{"formula": "Mg2ZnO3", "sg": "Immm", "xc": "DFT (r2SCAN)", "calculated band gap [eV]": 3.63}
{"formula": "CuZn2AlSe4", "sg": "I-42m", "xc": "hybrid DFT (HSE06)", "calculated band gap [eV]": 2.25}
{"formula": "ScIn28Ga3O48", "sg": "P-1", "xc": "G0W0 with spin-orbit coupling", "calculated band gap [eV]": 3.06}
{"formula": "LaSnSbO6", "sg": "P312", "xc": "hybrid DFT (HSE06)", "calculated band gap [eV]": 5.12}